Calculated properties

When Ba2AuSn2 [C2/m, no. 12] is calculated with r2SCAN, the average net Bader charge per Ba atom is 1.26 e, the average net Bader charge per Au atom is -1.04 e and the average net Bader charge per Sn atom is -0.74 e.
When FrBS2 [R-3c, no. 167] is calculated with r2SCAN+rVV10, the average net Bader charge per Fr atom is 0.84 e, the average net Bader charge per B atom is 1.77 e and the average net Bader charge per S atom is -1.30 e.